rhombohedral KLa₂TaO₆ [No. 146], neutral vacant O site (4-fold site), 30-atom cell, chemical potentials of the pure elements
functional: GGA-PBEsol
remark: doubtful: the cell isn't fully relaxed
defect formation energy: 6.19 eV

rhombohedral Mg₅Y [No. 155], neutral vacant Mg site (next to 10 Mg and 2 Y), Mg-rich limit, 24-atom supercell
functional: r²SCAN
defect formation energy: 1.01 eV

Cu2Sb-type MnAlGe [No. 129], neutral Al antisite on the Ge site, 24-atom cell, chemical potentials of the pure elements
functional: r²SCAN
defect formation energy: 0.17 eV

trigonal In₇GaTe₃Se₅ [No. 156], neutral vacant Se site (site 3 of 5), 48-atom cell, chemical potentials of the pure elements
functional: HSE06+D3(BJ)
remark: doubtful: it includes the strain energy of another functional's geometry
defect formation energy: 3.08 eV

HfIrRhNi [Pmmm], neutral Ni-on-Ir antisite, 32-atom cell, from the pure elements
functional: GGA-PBEsol
defect formation energy: 0.28 eV

Nb2Mo4IrAl [Pm], neutral Ir-on-Nb antisite (site 1 of 2), 32-atom cell, from the pure elements
functional: r2SCAN+SOC
remark: doubtful: it includes the strain energy of another functional's geometry
defect formation energy: -0.14 eV

cubic Mn₂FeGa [No. 225], neutral vacant Ga site, 32-atom cell, chemical potentials of the pure elements
functional: GGA-PBEsol
defect formation energy: 2.62 eV

tetragonal NpAu₂Si₂ [No. 139], neutral vacant Si site, 25-atom cell, chemical potentials of the pure elements
functional: HSE
remark: doubtful: it includes the strain energy of another functional's geometry
defect formation energy: 1.25 eV

In6NAs5 [Cm], neutral In vacancy (site 2 of 4), 36-atom cell, from the pure elements
functional: GGA-PBEsol
defect formation energy: 2.97 eV

cubic Ti₄P₃ [No. 220], neutral Ti self-interstitial, P-rich limit, 28-atom supercell
functional: SCAN
remark: doubtful: it includes the strain energy of another functional's geometry
defect formation energy: 6.31 eV

cubic Ti₆Al₂O [No. 225], neutral vacant O site, 36-atom cell, chemical potentials of the pure elements
functional: r2SCAN+D3(BJ)-ATM
defect formation energy: 6.22 eV

MnFeB2 [Amm2], neutral Mn-on-Fe antisite, 24-atom cell, from the pure elements
functional: r2SCAN+rVV10
defect formation energy: -0.41 eV

monoclinic In₇GaP₆As₂ [No. 6], neutral In antisite on the As site (next to 4 In), 32-atom cell, chemical potentials of the pure elements
functional: GAM
remark: doubtful: it includes the strain energy of another functional's geometry
defect formation energy: 2.74 eV

La5YIn6 [C2/m], neutral In vacancy (next to 6 In, 7 La and 1 Y), 24-atom cell, from the pure elements
functional: GGA-PBEsol
remark: doubtful: it relaxed to a cell whose proportions differ from the given one's by over 8%
defect formation energy: 1.61 eV

ScAsS [P4/nmm], neutral S-on-As antisite, 48-atom cell, from the pure elements
functional: SOGGA11
remark: doubtful: it includes the strain energy of another functional's geometry
defect formation energy: 0.36 eV

Sc3In3Al2N8 [P3m1], neutral O interstitial, 32-atom cell, from the pure elements
functional: GGA-PBEsol
defect formation energy: 0.06 eV